First-principles data

CaAu2AgAl2 [P-3m1]
functional: MACE-MPA-0 (machine-learned potential)
G_VRH: 30.79 GPa
Hill Young's modulus EH: 79.75 GPa
elastic stiffness c11: 139.7 GPa
elastic stiffness c12: 60.42 GPa
elastic stiffness c13: 42.44 GPa
elastic stiffness c33: 65.88 GPa